First-principles data

Compound, Symmetry, Case, Functional, Result
HfMoTe₄, "Pm, No. 6", lattice parameters set to TiMoTe₄ values, LDA, "near-Fermi-level density of states (DOS, window half-width ≈ 0.4 eV) 0.500 states/eV per atom"
LaNi₂Zn, "P6₃/mmc, No. 194", +3% biaxial (101̄0) strain at constant perpendicular cell length, PBE, "near-Fermi-level density of states (DOS, window half-width ≈ 0.4 eV) 0.714 states/eV per atom; energy difference ΔE with respect to the unstrained lattice 17.86 meV/atom; average in-plane stress (tensile positive) 5.530 GPa"